Computed values

| crystal | space group | functional | result |
|---|---|---|---|
| Ag2HgGeO4 | Fmm2 | r2SCAN meta-GGA | states at the Fermi level per eV per atom of its element (Ag 4d) 0.066; states at the Fermi level per eV per atom of its element (Hg 5d) 0.006; states at the Fermi level per eV per atom of its element (Ge 4s) 0.00; states at the Fermi level per eV per atom of its element (Ge 4p) 0.001; states at the Fermi level per eV per atom of its element (O 2p) 0.035 |
| Sc4HfSb5 | Immm | r²SCAN+rVV10 | states at the Fermi level per eV per atom of its element (Sc 3d) 0.31; states at the Fermi level per eV per atom of its element (Hf 5d) 0.64; states at the Fermi level per eV per atom of its element (Sb 5s) 0.002; states at the Fermi level per eV per atom of its element (Sb 5p) 0.087 |
| BaGaBi3 | Pmn21 | r²SCAN+rVV10 | states at the Fermi level per eV per atom of its element (Ba 5d) 0.42; states at the Fermi level per eV per atom of its element (Ga 4s) 0.13; states at the Fermi level per eV per atom of its element (Ga 4p) 0.22; states at the Fermi level per eV per atom of its element (Bi 6s) 0.042; states at the Fermi level per eV per atom of its element (Bi 6p) 0.52 |
| HfAl2Ge | I4/mmm | r2SCAN meta-GGA | states at the Fermi level per eV per atom of its element (Hf 5d) 0.65; states at the Fermi level per eV per atom of its element (Al 3p) 0.11; states at the Fermi level per eV per atom of its element (Ge 4s) 0.015; states at the Fermi level per eV per atom of its element (Ge 4p) 0.35 |
| SrCaLa2Co | P4/mmm | r2SCAN meta-GGA | states at the Fermi level per eV per atom of its element (Sr 4d) 0.63; states at the Fermi level per eV per atom of its element (Ca 3d) 0.64; states at the Fermi level per eV per atom of its element (La 5d) 1.04; states at the Fermi level per eV per atom of its element (La 4f) 0.097; states at the Fermi level per eV per atom of its element (Co 3d) 0.35 |
| TiWCr4 | F-43m | r2SCAN meta-GGA | states at the Fermi level per eV per atom of its element (Ti 3d) 0.82; states at the Fermi level per eV per atom of its element (W 5d) 0.61; states at the Fermi level per eV per atom of its element (Cr 3d) 0.88 |
| ScPt2Si3 | C2/m | r2SCAN meta-GGA | states at the Fermi level per eV per atom of its element (Sc 3d) 0.43; states at the Fermi level per eV per atom of its element (Pt 5d) 0.092; states at the Fermi level per eV per atom of its element (Si 3p) 0.16 |
| RuRhCuSi | F-43m | r2SCAN meta-GGA | states at the Fermi level per eV per atom of its element (Ru 4d) 1.94; states at the Fermi level per eV per atom of its element (Rh 4d) 0.98; states at the Fermi level per eV per atom of its element (Cu 3d) 0.73; states at the Fermi level per eV per atom of its element (Si 3p) 0.13 |
| Ti2V2Al | I4/mmm | r2SCAN meta-GGA | states at the Fermi level per eV per atom of its element (Ti 3d) 0.91; states at the Fermi level per eV per atom of its element (V 3d) 0.89; states at the Fermi level per eV per atom of its element (Al 3p) 0.22 |
| YSc2SnN | P4/mmm | r2SCAN meta-GGA | states at the Fermi level per eV per atom of its element (Y 4d) 0.81; states at the Fermi level per eV per atom of its element (Sc 3d) 1.07; states at the Fermi level per eV per atom of its element (Sn 5s) 0.013; states at the Fermi level per eV per atom of its element (Sn 5p) 0.14; states at the Fermi level per eV per atom of its element (N 2p) 0.077 |
| BaPt3Al5 | Cmcm | r2SCAN meta-GGA | states at the Fermi level per eV per atom of its element (Ba 5d) 0.48; states at the Fermi level per eV per atom of its element (Pt 5d) 0.20; states at the Fermi level per eV per atom of its element (Al 3p) 0.33 |
| Mg3ZrRh3 | Cmmm | r2SCAN meta-GGA | states at the Fermi level per eV per atom of its element (Zr 4d) 0.58; states at the Fermi level per eV per atom of its element (Rh 4d) 0.21 |